First-principles data

[transition-state theory on HSE06-D3(BJ)//r2SCAN+rVV10 with a CCSD(T) cluster correction] α-cristobalite SiO2(101) surface with 4.9 single silanol groups/nm², reaction O-Mg(C5H5)* + H2 → O-MgH* + CpH (co-reactant's ligand exchange; following O-H* + MgCp2 → O-Mg(C5H5)* + CpH; the grafted Mg is bonded to one O and one OH of the surface), 1.63 nm² cell (remark: r2SCAN+rVV10 missed its lab check on barriers): lg(r/s⁻¹) per vacant site for reaction from the gas phase at 100 °C and 1 Torr = -14.0, lg(r/s⁻¹) per vacant site for reaction from the gas phase at 200 °C and 1 Torr = -10.3, lg(r/s⁻¹) per vacant site for reaction from the gas phase at 300 °C and 1 Torr = -7.8, lg(r/s⁻¹) per vacant site for reaction from the gas phase at 400 °C and 1 Torr = -6.1